First-principles data

Task: estimate the HSE06 result for RuPtNi2Al4 (space group P4mm).
Answer: calculated band gap 0.0 eV

Q: What does HSE06 give for Sr2TaN3 (space group C2/c)?
A: The calculated band gap is 3.5 eV.

Task: estimate the HSE06 result for the La2Ni2Zn (100) surface (space group Immm) (d_slab = 4.3 Å).
Answer: calculated band gap 0.0 eV

Q: What does HISS give for the Nb4W3Mo4 (110) surface (space group C2/m) (d_slab = 13.3 Å)?
A: The calculated band gap is 0.0 eV.

Q: What does HSE06 give for the Sr2PdAg (110) surface (space group P4/mmm) (d_slab = 5.3 Å)?
A: The calculated band gap is 0.0 eV.

Task: estimate the PBEsol result for the CrB-type NbB (100) surface (d_slab = 6.6 Å).
Answer: calculated band gap 0.0 eV
Experimentally, bulk NbB (B_f, Cmcm) has a band gap of 0 eV (a metal, no gap).

Q: What does PBE0 give for In2Ga4P3As3 (space group P1)?
A: The calculated band gap is 1.7 eV.

Task: estimate the MS2 result for ordered Ta0.5Nb0.5FeCoGa (space group P-4m2).
Answer: calculated band gap 0.0 eV